First-principles data

- WRuO4 in #113, O-site F (F_O) (next to 2 Ru and 1 W), substituted fraction x = 1/16: DFT-r2SCAN density of electronic states g(E) within roughly 0.4 eV on either side of the Fermi level 0.241 states/eV per atom